Computed values

Compound & System & Functional & Remark & log10 of the relative uptake rate on Co(0001) versus SiO$_{2}$ at 150 °C & log10 of the relative uptake rate on Co(0001) versus SiO$_{2}$ at 250 °C & log10 of the relative uptake rate on Co(0001) versus SiO$_{2}$ at 350 °C \\
\hline
clean Co(0001) compared with amorphous SiO$_{2}$ with an OH density of 4.1 nm⁻² & initial uptake of Hf(NO3)4 with no inhibitor, partial pressure of the precursor: 10 Pa & transition-state theory on rev-vdW-DF2//r2SCAN+rVV10 (no better than guessing on published processes) & this method missed its lab check on sticking probabilities; first steps on ideal surfaces, not a film's selectivity; one patch of a glass that a learned potential made; the slab has a lower form; this approach missed its lab check on selectivity; uptake on Co(0001) may be too high & 4.7 & 5.0 & 5.2 \\